DFT results

PBEsol run on trigonal GaIn2Te3 (P-3m1) finished: E_form = -0.3 eV/atom